DFT results

According to r2SCAN+rVV10, Fm-3m Pt(110) on I-42d CuAlSe2(110) has a shortest film–substrate distance of 2.39 angstrom and a dipole potential step across the interface of 0.471 eV.
At the r2SCAN+rVV10 level, GaS/W0.5Mo0.5Te2 bilayer shows a binding energy per unit area of 14.5 meV/Å^2, a d_interlayer of 3.72 angstrom and an interlayer dipole step of -0.0324 eV.
At the r2SCAN with hybrid band edges level, the a-Al0.9Sc0.1O0.91N0.39/4H-SiC interface (remark: a learned potential made the glass) shows a VBM of 4H-SiC relative to Al0.9Sc0.1O0.91N0.39 of 1.60 eV.
At the HSE06 with r2SCAN's spin-orbit shift level, MgBr2/GaGeTe bilayer shows a computed band gap E_g of GaGeTe of 1.58 eV and a computed band gap E_g of MgBr2 of 5.90 eV.
At the r2SCAN with HSE06 band edges level, WSi2 on Ge(110) shows an n-type barrier height of 0.566 eV and a p-type barrier height of 0.0868 eV.
According to r2SCAN+rVV10, a NiSi(111)/SnF3(100) stack (remark: this method failed a lab check: work of separation) has a work of separation W_sep of 0.689 J/m2.
According to r2SCAN+rVV10 with HSE06 band edges, NiS(11-20)/PbZrO3(011) (remark: this method failed a lab check: a barrier's change between two metals on one substrate) has an n-type barrier height of 1.87 eV and a p-type barrier height of 1.66 eV.
According to r2SCAN+rVV10 with HSE06 band edges, a film of NaH(100) on Ca3BiN(100) has a VBM of NaH relative to Ca3BiN of -3.16 eV and a CBM of NaH relative to Ca3BiN of 1.02 eV.